Fd-3m C(110) on Pm-3m Rb3AuO(110); r2SCAN+rVV10; minimum distance across the interface d_min: 2.95 Å
Fd-3m LiZn(111) on Pbca HfO2(010); r2SCAN+rVV10; minimum distance across the interface d_min: 1.80 Å; interface dipole barrier: -0.62 eV
NdCd (110) [Pm-3m]/SrTa2O6 (001) [Pnma]; r2SCAN+rVV10; minimum distance across the interface d_min: 2.41 Å; interface dipole barrier: 0.39 eV
HfW2 (110) [Fd-3m]/FeP2 (010) [Pnnm]; r2SCAN+rVV10; minimum distance across the interface d_min: 2.30 Å; interface dipole barrier: -0.98 eV
Sb2Te (0001) [P-3m1]/Bi2Se3O10 (110) [C2/c]; r2SCAN+rVV10; minimum distance across the interface d_min: 2.86 Å; interface dipole barrier: -0.42 eV
PtGe (001) [Pnma]/Ge (100) [Fd-3m]; r2SCAN+rVV10; minimum distance across the interface d_min: 2.40 Å; interface dipole barrier: 0.16 eV
P-6m2 WN(10-10) on P4/nmm LaOF(001); r2SCAN+rVV10; minimum distance across the interface d_min: 2.16 Å; interface dipole barrier: 0.32 eV
R-3c LaCuO3(10-14) on Pnma YCrO3(001); r2SCAN+rVV10; minimum distance across the interface d_min: 1.88 Å; interface dipole barrier: 1.18 eV
P63/mmc Pt2B(10-10) on Fd-3m ZnGa2O4(111); r2SCAN+rVV10; minimum distance across the interface d_min: 1.34 Å; interface dipole barrier: 2.41 eV
Ti2AlN (0001) [P63/mmc]/SiO2 (001) [P41212]; r2SCAN+rVV10; minimum distance across the interface d_min: 2.02 Å
Hf (0001) [P63/mmc]/InN (11-20) [P63mc]; r2SCAN+rVV10; minimum distance across the interface d_min: 2.01 Å; interface dipole barrier: -0.10 eV
Sn (110) [I41/amd]/Sb2TeSe2 (0001) [R3m]; r2SCAN+rVV10; minimum distance across the interface d_min: 3.34 Å